Simulation summary

formula & space group & case & method & remark & result \\
\hline
zinc-blende GeSi & F-43m & partner: Mg(0001), face: (1 1 0) & r2SCAN & - & work of adhesion to Mg(0001) by r2SCAN 1.55 J/m²; wetting ratio with Mg(0001) by r2SCAN 1.266; energy of the interface with Mg(0001) by r2SCAN 0.50 J/m² \\
Cr₃C(001)/HfSe₂(0001) contact & - & - & r2SCAN+rVV10 with HSE06 band edges & this method failed a lab check: a barrier's change between two metals on one substrate & electron barrier 0.167 eV; hole barrier 0.832 eV \\
β-Ga₀.₇₅Al₁.₂₅O₃/β-Ga₂O₃ heterostructure on β-Al₀.₅Ga₁.₅O₃(010) & - & - & a dielectric-dependent hybrid + spin-orbit coupling & this method failed a lab check: barrier for holes & hole barrier from the first layer into the second -0.0414 eV \\
hexagonal Co(0001) deposited on AlP(111)A & - & - & r2SCAN+rVV10 & - & shortest distance across 2.27 Å; interface dipole 0.945 eV \\
rhombohedral GeTe(112̄0) deposited on Sr₃Sn₂O₇(100) & - & - & r2SCAN+rVV10 & - & work of separation 0.775 J/m²; shortest distance across 1.84 Å; interface dipole 2.44 eV \\
bilayer with Bi₂Te₂S on top of SiH & - & - & r2SCAN+rVV10 & - & binding energy 8.49 meV/Å²; spacing 2.90 Å; interface dipole 0.0209 eV \\
SrTiO₃(100) deposited on MgAl₂O₄(100), coincidence cell 2 & - & - & r2SCAN+rVV10 & - & shortest distance across 1.85 Å \\
β-Al₀.₂₅In₀.₂₅Ga₁.₅O₃/β-AlGa₀.₇₅In₀.₂₅O₃ heterostructure on β-Ga₂O₃(010) & - & - & a dielectric-dependent hybrid + spin-orbit coupling & this method failed a lab check: barrier for holes & hole barrier from the first layer into the second 0.0948 eV \\
Ta₂C(0001) deposited on K₂SiF₆(111) & - & - & r2SCAN+rVV10 & this method failed a lab check: work of separation & work of separation 0.243 J/m² \\
bilayer with SnS on top of PtS₂ & - & - & r2SCAN+rVV10 & - & binding energy 19.7 meV/Å²; spacing 3.18 Å; interface dipole -0.403 eV \\
Cu(100) deposited on Sr₂Ge(100), coincidence cell 3 & - & - & r2SCAN+rVV10 & - & shortest distance across 2.45 Å; interface dipole 2.73 eV \\
L10 PdAg & - & - & r2SCAN & - & net magnetic moment 0.00 μB per atom \\
Co₆AlSi (101) surface & P4/mmm & - & r2SCAN & - & surface energy 2.46 J/m² \\
RuAl(111)/YNbO₄(221̄) contact & - & - & r2SCAN+rVV10 with HSE06 band edges & this method failed a lab check: a barrier's change between two metals on one substrate & electron barrier 1.69 eV; hole barrier 3.49 eV \\
Cmc21 Cs2Se3(110) on P-1 HfZrO4(110) [baddeleyite (110)] & - & - & r2SCAN+rVV10 with HSE06 band edges & - & valence offset (film less substrate) 2.07 eV; conduction offset (film less substrate) -1.66 eV \\
Ir₃Lu gate on amorphous Al₂O₃ & - & - & r2SCAN with HSE06 band edges & a learned potential made the glass; doubtful & hole barrier 4.38 eV \\